Zr2MoAu (P4/mmm), (110) surface, 9.6 Å film | DFT-r2SCAN | density of states within about 0.2 eV of the Fermi level 0.835 states/eV per atom
TiNiCu₂ (P4/nmm, #129) | DFT-r2SCAN | density of states within about 0.2 eV of the Fermi level 0.440 states/eV per atom
Nb₃VN₄(11-20) (P3m1, #156), 7.8 Å film | DFT-HSE06 | density of states within about 0.2 eV of the Fermi level 0.199 states/eV per atom
BaAg₂In₂ (P4/nmm, #129) | DFT-HSE06 | density of states within about 0.2 eV of the Fermi level 0.555 states/eV per atom
Rh2WO6 (P42/mnm), (001) surface, 18.0 Å film | rev-vdW-DF2 | density of states within about 0.2 eV of the Fermi level 0.440 states/eV per atom
HfW₃C₄(010) (C2/m, #12), 4.7 Å film | DFT-HSE06 | density of states within about 0.2 eV of the Fermi level 0.479 states/eV per atom
Zr₂TiAl₃(10-10) (P6₃/mmc, #194), 14.0 Å film | DFT-r2SCAN | density of states within about 0.2 eV of the Fermi level 0.972 states/eV per atom
L21 ZrNi₂Sn(110), 4.4 Å film | DFT-PBEsol | density of states within about 0.2 eV of the Fermi level 0.922 states/eV per atom
ZrPdIn₂, film with its surfaces parallel to the (001) planes, about 10 Å thick (on the ordered crystal's own axes) | DFT-r2SCAN | density of states within about 0.2 eV of the Fermi level 0.595 states/eV per atom
Ti₄WCo₃(110) (P4/mmm, #123), 4.3 Å film | DFT-PBEsol | density of states within about 0.2 eV of the Fermi level 0.982 states/eV per atom
Nb₂Co, film with its surfaces parallel to the (101) planes, about 10 Å thick | DFT-HSE06 | density of states within about 0.2 eV of the Fermi level 0.744 states/eV per atom
Y₂PtTe(11-20) (R-3m, #166), 8.2 Å film | rMS-RPBEl | density of states within about 0.2 eV of the Fermi level 0.514 states/eV per atom
Y₅Sc₄Rh₄(110) (I4/m, #87), 8.3 Å film | HISS | density of states within about 0.2 eV of the Fermi level 0.786 states/eV per atom
Pd4Au3Al (I4/mmm), (100) surface, 8.2 Å film | WC (remark: doubtful) | density of states within about 0.2 eV of the Fermi level 0.267 states/eV per atom
MnGaB(100) (Cmmm, #65), 8.4 Å film | HISS | density of states within about 0.2 eV of the Fermi level 0.326 states/eV per atom | spin polarisation near the Fermi level -16.97 % | largest spin moment on one atom 3.532 μB
Mg₄NiAu₂(10-10) (R-3m, #166), 5.2 Å film | DFT-HSE06 | density of states within about 0.2 eV of the Fermi level 0.361 states/eV per atom